When the gas-phase dissociative electron attachment e⁻ + HfCl(NMe2) → Hf(NMe2) + Cl⁻ is calculated with CCSD(T)//ωB97X-D3(BJ) (remark: not checked against measurements; the spin-orbit correction may lower a closed shell slightly too much), the 0 K thermochemical threshold energy is 1.75 eV.
When the gas-phase ion-pair formation e⁻ + TiEtCl → TiEt⁺ (rearranged) + Cl⁻ + e⁻ is calculated with B2GP-PLYP-D3(BJ)//ωB97X-D3(BJ) (remark: not checked against measurements), the 0 K thermochemical threshold energy is 7.50 eV.
We ran B2GP-PLYP-D3(BJ)//ωB97X-D3(BJ) on the gas-phase dissociative ionization e⁻ + AlMe(PH3) → AlMe + PH3⁺ + 2 e⁻ (remark: not checked against measurements) and found that its 0 K thermochemical threshold energy is 9.81 eV.
We ran PBE0-D3(BJ)//ωB97X-D3(BJ) on the gas-phase dissociative ionization e⁻ + SnMe3(O2CH) → SnMe2(O2CH) + CH3⁺ + 2 e⁻ (remark: not checked against measurements) and found that its 0 K thermochemical threshold energy is 12.88 eV.